formula & system & functional & remark & harmonic vibrational frequency [cm-1] & harmonic vibrational frequency with ¹⁸O substituted for ¹⁶O at the defect O atom [cm-1] & harmonic vibrational frequency with one ¹⁶O atom 2.43 Å from the defect's O replaced by ¹⁸O [cm-1] \\
\hline
hexagonal La$_{2}$O$_{3}$ & O$_{i}$-Zr$_{La}$ associate, charge -1, C3 but nearly C3v symmetry, local vibrational mode: the highest of 2, an asymmetric Zr-O-O stretch & r2SCAN & its lab check passed, but had no case like this & 742 & 715 & 737 \\